First-principles data

Calculations on a Zn atom (bonded to 4 O; 2.87 Å from the defect) at interstitial H (charge -1; as a hydroxyl; nearest metals Zn at 2.2 Å, Zn at 2.3 Å, In at 2.5 Å, Zn at 2.7 Å and Zn at 2.9 Å) in amorphous oxide with a metal composition of In:Ga:Zn = 1:1:4 with LAK on r²SCAN geometries (remark: such values missed their lab check; a learned potential made the glass; metals trap two of the electrons, and in HSE06 such forms are almost never as stable as charge +1; includes a lasting rearrangement of the glass) yield a nuclear quadrupole coupling constant C_Q of ⁶⁷Zn of 38.6 MHz.
Calculations on N(CH3)2-covered Al-terminated Al3Ti(110) (1.4 nm² cell) with RPBE//rev-vdW-DF2 (remark: not checked against measurements; the surface itself rearranges; may be far too high, as forms that rebuild the surface were set aside) yield an average formation energy per adsorbate at a coverage of 7.1 nm⁻², relative to gas-phase CH4, NH3 and H2 of 3.60 eV.